Simulation summary

DFT-PBEsol predicts that In₂SnO₅ (space group Pnma) has an effective mass of electrons of 0.19 m_e.

PW91 gives Cu₂Co₃Ni₃ (space group P4̄m2) an electronic DOS in a window of about ±0.2 eV centered on the Fermi energy of 1.267 states/eV per atom, a spin polarization P close to the Fermi level of -73.78 % and a largest atomic spin magnetic moment of 1.695 μ_B.

DFT-PBEsol predicts that K₂SbNbO₆ (space group P4/mmm) has a computed min. direct gap of 1.342 eV.

DFT-PBEsol predicts that Pb3Hf2O7 (space group I4/mmm) (at 1.5 GPa) has an atomic volume of 14.6 A^3/atom.

DFT-PBEsol gives W₂MoSi₆ (space group C222) (biaxially strained by +1.5% in the (100) plane) an a of 4.543 Å, a unit-cell parameter b of 8.052 Å, a lattice parameter c of 6.692 Å, a density of 8.576 g/cm3, a nearest-neighbor distance averaged over all atoms of 2.583 Å and a shortest Mo–neighbor distance in the first coordination shell of 2.590 Å.

DFT-PBE gives ordered Zr₀.₅Ti₀.₅Si (space group Pmn2₁) (biaxially strained by +1% in the (001) plane) a longest Si bond length in the first coordination shell of 2.959 Å and an out-of-plane strain ε⊥ for the (001) orientation of -0.505 %.

revPBE gives CdGeSb₄P₂ (space group P6̄m2) (pressurized to 3 GPa) (remark: doubtful) an electronic DOS in a window of about ±0.2 eV centered on the Fermi energy of 0.381 states/eV per atom.

DFT-PBE predicts that cubic zirconium(IV) oxide (space group Fm3̄m) (pressurized to 2.5 GPa) has a total (electronic + ionic) dielectric constant of 44.4. When ZrO2 (cubic, Fm-3m) at ambient pressure is measured, the static permittivity is 27.2.

GLLB-SC gives NaAlTe2 (space group I4/mcm) an effective mass of electrons of 0.32 m_e.

DFT-PBEsol gives HfZrSe4 (space group P-4m2) (remark: doubtful) a minimum optical phonon frequency ω_min at the Γ point (imaginary modes negative) of -62.73 cm^-1.

DFT-PBEsol predicts that CsCl-type ruthenium monoaluminide ((111) in-plane biaxial strain of +1.5%, no out-of-plane cell relaxation) has a nearest-neighbor distance averaged over all atoms of 2.577 Å, a shortest Al–neighbor distance in the first coordination shell of 2.577 Å and a longest Al bond length in the first coordination shell of 2.612 Å.

DFT-PBEsol gives TiVGeSi3 (space group C2) (remark: doubtful: it includes the strain energy of another functional's geometry) a ΔEf of -0.53 eV/atom.

DFT-PBE gives NiCuIn₂ (space group P2/m) an electronic DOS in a window of about ±0.4 eV centered on the Fermi energy of 0.359 states/eV per atom.

DFT-r2SCAN predicts that W3NbS4Se4 (space group P3m1) has a computed E_gap of 0.00 eV.

DFT-PBEsol gives TiPd₂NiSi₄ (space group Pm) a mean distance d_avg of the 10 nearest atoms from the Ti site of 2.663 Å.

PBE+D3 predicts that ordered Ge₀.₆₂₅Sn₀.₃₇₅ (space group P3m1) (biaxially strained by -1% in the (112̄0) plane) has an electronic DOS in a window of about ±0.2 eV centered on the Fermi energy of 0.064 states/eV per atom, a strain energy of 1.903 meV/atom and an average of the two in-plane principal stresses (tension taken as positive) of -1.094 GPa.